Calculated properties

With GGA-PBE, we obtain for Pt3Fe in P4/mmm (+1.2% biaxial strain in the (001) plane) a lattice strain Δd/d0 of the (001) planes of -1.457 %. With r²SCAN, we obtain for O6Si2Ti in #21 (-0.75% biaxial strain in the (001) plane) (remark: doubtful) an electron band mass of 3.71 mₑ.